Computed values

WC gives rhombohedral AuMg5 in No. 155 (remark: doubtful) a density of states N(E) averaged over approximately EF ± 0.4 eV of 0.345 states/eV per atom.
PBEsol predicts that a chlorine atom occupying an oxygen lattice site in tetragonal AgCsO in No. 139 (1 in 12) has a lattice constant a of 10.25 Å, a c-axis length of 6.192 Å, an average distance from the impurity site to the 2 nearest atoms of 2.361 Å and an atomic volume change ΔΩ/Ω0 of 3.176 %.
MACE-MPA-0 (machine-learned potential) predicts that monoclinic N2OTi2 in No. 9 has a formation energy from the elements of -1.92 eV per atom.
PBE+D2 predicts that wurtzite lithium iodide(10-10) (11.9 Å film) (remark: doubtful: it includes the strain energy of another functional's geometry) has a surface energy per unit area of 0.23 J m⁻².
r²SCAN gives an antimony atom occupying a silicon lattice site in rhombohedral Ca2Mg3Si in No. 166 (1 in 4) (remark: doubtful: it includes the strain energy of another functional's geometry) a substitutional energy of -1.32 eV.
rev-vdW-DF2 predicts that a 2D form of monoclinic AlBr4Tl in No. 12 (2 layers) has an electron affinity (EA) of 4.06 eV.
LDA gives a (001) slab of tungsten (about 14 Å thick, with Au for the outermost W) a density of states N(E) averaged over approximately EF ± 0.2 eV of 0.695 states/eV per atom.
PBEsol gives a neutral Te-on-Ge antisite (site 1 of 2) in SnGeTe2 in Pm (24-atom cell, from the pure elements) an E_f of 0.92 eV.
PET-MAD-S 1.6 (machine-learned potential) predicts that rhombohedral GeSi9 in No. 160 has a second-order elastic constant C44 of 48.89 GPa.
PBE predicts that a neutral In vacancy in Sc3In2N5 in R-3m (30-atom cell, from the pure elements) has an E_f of 4.47 eV.
LDA predicts that thortveitite (scandium disilicate) in No. 12 has a mean electronic dielectric constant ε∞ of 3.598.
PBE gives HfGeSi4N8 in Pm a calculated maximum gap around the Fermi energy of 2.824 eV and a calculated HOMO-LUMO gap of 2.824 eV.